Calculated properties

Task: estimate the r2SCAN result for the (10-10) surface plane of AuCu2Sn3 (P-3m1, no. 164) (7.3 Å thick layer).
Answer: mean density of states in a window of roughly ±0.2 eV centred on E_F 0.517 states/eV per atom

Q: What does HSE06 give for a substitutional tantalum impurity at the vanadium site (Ta_V) in palmierite-type Sr3V2O8 (1 in every 4 substituted)?
A: The computed largest gap near E_F is 5.314 eV and the computed energy of the lowest unoccupied state relative to the highest occupied state is 5.314 eV.
In the lab, undoped Sr3V2O8 (rhombohedral, R-3m) shows an optical gap of 3.85 eV (fundamental absorption boundary, optical absorption).

Task: estimate the r2SCAN result for YBiSb4O8BrCl (I4mm, no. 107).
Answer: conduction-band effective mass 0.28 mₑ

Q: What does rVV10 give for a substitutional ruthenium impurity at the sulfur site (Ru_S) (3-fold site) in Sb2AsS2 (C2/m, no. 12) (1 in every 12 substituted)?
A: The substitution energy is 2.78 eV.

Q: What does r2SCAN give for LaYO3 (P-6m2, no. 187)?
A: The unit-cell edge length a is 6.158 angstrom and the lattice parameter c is 3.149 angstrom.

Task: estimate the r2SCAN result for a substitutional gallium impurity at the scandium site (Ga_Sc) (site 1 of 2) in Y3ScO6 (R-3, no. 148) (1 in every 4 substituted).
Answer: substitution energy 4.47 eV

Task: estimate the HSE06 result for the (11-20) surface plane of Li3AcBi2 (P-3m1, no. 164) (7.1 Å thick layer).
Answer: computed energy band gap 0.83 eV

Q: What does r2SCAN give for a substitutional silicon impurity at the indium site (Si_In) (site 1 of 2) in ordered In0.5Ga0.125Al0.375Sb (R3m, no. 160) (1 in every 8 substituted)?
A: The unit-cell edge length a is 8.981 angstrom, the lattice parameter c is 21.92 angstrom, the mean dopant-site bond length (CN = 4) is 2.656 angstrom and the relative change in volume per atom is -0.818 %.

Q: What does r2SCAN give for ordered CsMgZn3As0.5P2.5 (Fmm2, no. 42)?
A: The orientationally averaged effective hole mass (harmonic average) is 0.438 mₑ and the ΔE_mix vs. Pmm2 CsMgZn3As3 and Pmm2 CsMgZn3P3 is 5.189 meV/atom.

Task: estimate the LDA result for the (100) surface plane of Na2PdSe2 (Cmc21, no. 36) (7.4 Å thick layer).
Answer: ionization potential (IP) 3.98 eV

Task: estimate the r2SCAN result for Au5Cu4Ga2 (C2/m, no. 12) (remark: doubtful: it includes the strain energy of another functional's geometry).
Answer: E_form -0.07 eV/atom

Task: estimate the BEEF-vdW result for ordered Mg0.5Zn1.5VO4 (R-3m, no. 166) (remark: doubtful: it includes the strain energy of another functional's geometry).
Answer: E_form -1.99 eV/atom

Q: What does r2SCAN give for the (110) surface plane of NiAlP (F-43m, no. 216) (3.8 Å thick layer)?
A: The E_vac − E_F is 4.44 eV.

Task: estimate the r2SCAN result for the (010) surface plane of CuGe2P3 (Cc, no. 9) (5.7 Å thick layer).
Answer: average nearest-neighbor distance 2.257 angstrom, film thickness (nucleus to nucleus) 4.155 angstrom and closest atom–atom distance 2.205 angstrom

Q: What does HSE06 give for the (10-10) surface of Mg3ZrCu4 (R-3m) (3.8 Å film) (remark: doubtful: it includes the strain energy of another functional's geometry)?
A: The γ_surf is 1.38 J m-2.

Q: What does PBEsol give for a neutral Al vacancy in YAu2GaAl (P4/nmm) (30-atom cell, from the pure elements)?
A: The defect formation energy is 2.16 eV.

Task: estimate the r2SCAN result for a substitutional iron impurity at the cobalt site (Fe_Co) in CoNi3B2 (Fmm2, no. 42) (25% Fe-doped).
Answer: mean density of states in a window of roughly ±0.4 eV centred on E_F 0.682 states/eV per atom, DOS spin polarization near E_F -31.05 % and max. atomic spin moment m_s 2.667 μB

Q: What does PET-OMat-S+D3(BJ) (machine-learned potential) give for a neutral Bi vacancy (next to 6 Te) in Bi2Sb4S2Te7 (P3m1) (45-atom cell, from the pure elements)?
A: The defect formation energy is 2.05 eV.

Q: What does HSE06 give for the (100) surface plane of Cd4AsSe2I (I-42m, no. 121) (6.2 Å thick layer)?
A: The computed smallest direct gap is 2.506 eV.

Q: What does HISS give for the (11-20) surface of Co3NiCu2 (P-6m2) (4.9 Å film) (remark: doubtful: the cells may be in different spin or electronic states, so their differences needn't come from the stated change)?
A: The mean density of states in a window of roughly ±0.2 eV centred on E_F is 0.284 states/eV per atom and the DOS spin polarization near E_F is 3.54 %.

Q: What does r2SCAN+rVV10 give for a substitutional chromium impurity at the antimony site (Cr_Sb) (3-fold site) in Sb4Te3 (R-3m, no. 166) (1 in every 16 substituted) (remark: doubtful: it includes the strain energy of another functional's geometry)?
A: The substitution energy is 0.82 eV.

Q: What does r2SCAN+SOC give for ordered W0.75Mo0.25GeSi (P4mm, no. 99)?
A: The mean density of states in a window of roughly ±0.4 eV centred on E_F is 0.164 states/eV per atom.

Q: What does PET-OMat-S (machine-learned potential) give for the (10-10) surface plane of NaGeSb (P63mc, no. 186) (10.4 Å thick layer)?
A: The γ_surf is 0.59 J m-2.

Q: What does MACE-MPA-0 (machine-learned potential) give for a substitutional potassium impurity at the strontium site (K_Sr) in orthorhombic SrHfO3 (Pnma, no. 62) (1 in every 8 substituted)?
A: The substitution energy is 3.27 eV.

Task: estimate the PBEsol result for neutral interstitial silicon (Si_i) in Ag2SiTe3 (P21/c, no. 14) (pure-element reservoirs, 24-atom supercell).
Answer: defect formation energy 1.34 eV

Task: estimate the SevenNet-0 (machine-learned potential) result for Hf2Nb2Ti3C7 (R-3m, no. 166).
Answer: E_form -0.82 eV/atom

Q: What does PBEsol give for the (11-20) surface plane of YScCu2Ga2 (P-3m1, no. 164) (8.5 Å thick layer)?
A: The γ_surf is 1.73 J m-2.

Q: What does r2SCAN give for YFe2GeP (I4mm)?
A: The elastic tensor component C33 is 212.8 GPa, the elastic tensor component C44 is 105.5 GPa, the ν_H is 0.226, the speed of sound (longitudinal, polycrystalline) is 6.426 km s⁻¹, the transverse sound velocity v_t of the polycrystalline aggregate is 3.825 km s⁻¹ and the Debye temperature from elastic constants is 514.9 K.

Task: estimate the PBEsol+DMFT result for NaCr5Se8 (C2/m, no. 12).
Answer: largest persistent d-electron local moment in the paramagnet 3.215 μB and largest instantaneous d-electron local moment 3.422 μB

Q: What does HSE06 give for the (100) surface plane of LaRuNAs (P4/nmm, no. 129) (6.1 Å thick layer)?
A: The computed energy band gap is 0.00 eV.

Q: What does PBEsol+SOC give for the (001) surface plane of MoFe4 (I4/mmm, no. 139) (14.5 Å thick layer) (remark: doubtful: it includes the strain energy of another functional's geometry)?
A: The γ_surf is 3.07 J m-2.

Q: What does LDA give for WSnS3Se (Pmm2) (remark: doubtful: it includes the strain energy of another functional's geometry)?
A: The E_form is -0.37 eV/atom.